| formula | symmetry | method | result |
|---|---|---|---|
| C₁₅H₁₁FN₂O₃S | P1̄, no. 2 | r²SCAN+rVV10 | nearest neighbours (O–S) 1.43 Å |
| Hf₅Sn₃Se | P6₃/mcm, no. 193 | r²SCAN | nearest neighbours (Hf–Se) 2.71 Å; nearest neighbours (Hf–Sn) 2.89 Å; nearest neighbours (Hf–Hf) 2.99 Å |
| Ni₂FeTaO₆ | R3, no. 146 | r²SCAN+U | nearest neighbours (Ta–O) 1.92 Å; nearest neighbours (Fe–O) 1.94 Å; nearest neighbours (Ni–O) 2.03 Å |
| 6H-Ba₃EuRu₂O₉ | - | r²SCAN | nearest neighbours (Ru–O) 1.91 Å; nearest neighbours (Eu–O) 2.27 Å; nearest neighbours (Ba–O) 2.85 Å |
| WFeIr₂ | I4/mmm, no. 139 | r²SCAN | nearest neighbours (Fe–Ir) 2.69 Å; nearest neighbours (W–Ir) 2.69 Å |
| Ho₆OsO₁₂ | R3̄, no. 148 | r²SCAN | nearest neighbours (Os–O) 1.94 Å; nearest neighbours (Ho–O) 2.17 Å |
| CaPt₃AuB | P6/mmm, no. 191 | r²SCAN | nearest neighbours (Pt–B) 2.17 Å; nearest neighbours (Pt–Au) 2.81 Å; nearest neighbours (Ca–Pt) 3.13 Å; nearest neighbours (Ca–Au) 3.19 Å |
| Rb₃TlPu₃Se₈ | R3̄m, no. 166 | r²SCAN+rVV10 | nearest neighbours (Pu–Se) 2.87 Å; nearest neighbours (Tl–Se) 2.92 Å; nearest neighbours (Rb–Se) 3.41 Å |